Simulation summary

bromine adatom on the silicon-terminated Mo3Si(110) surface / optB88-vdW//rev-vdW-DF2 (remark: the same calculation in rev-vdW-DF2 missed its lab check on binding energies) / adsorption Gibbs free energy ΔG_ads(T, p) at T = 200 °C and p = 10 Pa, harmonic approximation -1.95 eV / adsorption Gibbs free energy ΔG_ads(T, p) at T = 300 °C and p = 10 Pa, harmonic approximation -1.75 eV / adsorption Gibbs free energy ΔG_ads(T, p) at T = 400 °C and p = 10 Pa, harmonic approximation -1.55 eV
m-hafnium oxide, complex of a nitrogen-on-oxygen substitution and an oxygen vacancy (N_O–V_O), charge 0, spin 1/2, on the O site with 4 Hf at a mean 2.20 Å and the O site with 3 Hf at a mean 2.08 Å, about C1 symmetry, nucleus: Hf with 6 O at 2.03 to 2.23 Å, with the most spin / PBEsol on HSE06 geometries / Voronoi spin population of the atom 0.271 electrons
molybdenum ad-atom on a single freestanding sheet of 2H-phase MoTe2 / HSE (remark: the same atoms are lower as another defect; not checked against measurements) / neutral-state formation energy with body-centred cubic molybdenum as the reference phase 4.61 eV / zero-charge formation energy in Mo-rich growth conditions 4.61 eV / zero-charge formation energy in Te-rich growth conditions 5.61 eV
Ti adatom at the S surface of suspended single-layer Janus 2H-MoSSe / r2SCAN+rVV10 + SOC (remark: such values missed their lab check) / double donor level (2+/+) above E_v 0.15 eV / double donor level (2+/+) below E_c 1.45 eV / ε(+2/+1) − E_vac -5.67 eV / donor level (+/0) above E_v 0.61 eV / donor level (+/0) below E_c 0.99 eV / ε(+1/0) − E_vac -5.20 eV
Al2La (space group Fd-3m), interstitial C / r2SCAN + defect scattering theory (remark: not checked against measurements) / dilute-limit defect resistivity per at.% 34.5 μΩ cm per at.%
InGaZnO4 (IGZO) (space group P2/m, No. 10), complex of a gallium antisite on the zinc site and an oxygen vacancy (Ga_Zn–V_O), ordered cation arrangement, O site bonded to 3 In and 1 Zn at 2.12 Å on average, net magnetization 0 μB (q = +3), 1 μB (q = +2) / HISS (remark: one charge is never the lowest (negative U); the pair isn't bound at some charges; such values missed their lab check) / vertical photoionization energy for electron emission from charge state +2 2.01 eV / vertical emission energy for radiative hole capture at charge state +2 2.03 eV
polar orthorhombic (Pca21) Hf0.5Zr0.5O2 with Sr on 6.25% of the cation sites and compensating vacancies on 3.12% of the O sites, (001) film at -2% biaxial strain, one quasi-random Hf15Zr15Sr2O62 cell, single domain, axis 1 the long one and 3 along the polarization as counted from fluorite / r²SCAN (remark: not checked against measurements) / C11 397 GPa / C22 345 GPa / C33 381 GPa / C23 132 GPa / C13 131 GPa / C12 172 GPa
gas-phase dissociative ionization e⁻ + ZrCpF3 → ZrCpF2⁺ + F + 2 e⁻ / r2SCAN-D4//ωB97X-D3(BJ) (remark: not checked against measurements) / thermodynamic energy threshold E_thr at 0 K 13.24 eV
Ge:Hf0.5Zr0.5O2 in the antipolar Pbca phase, 6.25 cation% Ge, epitaxially strained to the (111) plane of the polar phase at +2% biaxial strain, in its own lowest-energy orientation, single Hf15Zr15Ge2O64 SQS / r2SCAN+rVV10 (remark: not checked against measurements) / theoretical bandgap energy (counting any defect levels) 3.88 eV
aluminum substituted for scandium at the coincidence-site-lattice (CSL) interface of Al3Sc(111) and Ru(0001), 0.87 nm² per antisite atom, 3:13 coincidence of surface unit cells, 16.1° in-plane rotation, strain in Ru of 2.7% and 2.7% / r²SCAN (remark: not checked against measurements; an idealized interface, with no sites tried inside the Ru; the conductor would break within itself first) / ΔE_seg^s, bulk Al3Sc substitutional site → Al3Sc fracture surface, antisite atom (negative if segregation is favored) -0.89 eV
gas-phase dissociative electron attachment e⁻ + La(vinyl)Cl2 → LaCl2 + C2H3⁻ / PBE0-D3(BJ)//ωB97X-D3(BJ) (remark: not checked against measurements) / thermodynamic energy threshold E_thr at 0 K 2.80 eV
wurtzite GaN (space group P63mc), S on N's site, charge +1, atom: N with 4 Ga at 1.91 to 1.96 Å, 3.3 Å from the defect / r²SCAN / net Bader charge on N in the ground state -1.60 e / Δq_Bader(N) relative to the pristine bulk 0.01 e